When La₃SiN (P4/mbm) is calculated with r2SCAN+rVV10, the absorption of a small sphere in water (400 to 700 nm) is 16 μm²/μm³ and the absorption of a small sphere in water (700 to 1350 nm) is 7.3 μm²/μm³.
We ran r2SCAN + SOC on TiCs₂Cl₂F₄ (C2/m) and found that its r2SCAN gap with the coupling is 3.65 eV.
We ran r2SCAN+rVV10 on C₇H₃Cl₂NO₄ (P1̄) and found that its nearest neighbours (H–O) is 1.01 Å, its nearest neighbours (C–H) is 1.08 Å, its nearest neighbours (C–O) is 1.22 Å, its nearest neighbours (O–N) is 1.22 Å, its nearest neighbours (C–C) is 1.38 Å and its nearest neighbours (C–Cl) is 1.72 Å.
We ran r²SCAN on RhMg₈Ge₂ (C2/m) and found that its absorption of a small sphere in water (400 to 700 nm) is 10 μm²/μm³ and its absorption of a small sphere in water (700 to 1350 nm) is 3.5 μm²/μm³.
We ran r²SCAN on SnTi₄C₃ (P6₃/mmc) and found that its electrons per atom (filled shells, Ti 3d) is 2.8, its band centre from the Fermi level (filled shells, Ti 3d) is -3.01 eV, its electrons per atom (filled shells, Sn 5s) is 1.4, its band centre from the Fermi level (filled shells, Sn 5s) is -7.85 eV, its electrons per atom (filled shells, Sn 5p) is 2.9 and its electrons per atom (filled shells, C 2p) is 3.4.
When ScTe₂ (Cmcm) is calculated with r2SCAN+rVV10, the nearest neighbours (Sc–Te) is 2.87 Å.
When IrZrMg₂ (F4̄3m) is calculated with r²SCAN, the magnetic moment is 0.08 μB per atom.
We ran r2SCAN + SOC on C₁₀H₁₂FeN₆O₂PdS₄ (P1̄) and found that its orbital moments (spins along [1 0.35 −0.43], Fe) is 0.045 μB and its orbital moments (spins along [0.29 0.34 1], Fe) is 0.034 μB.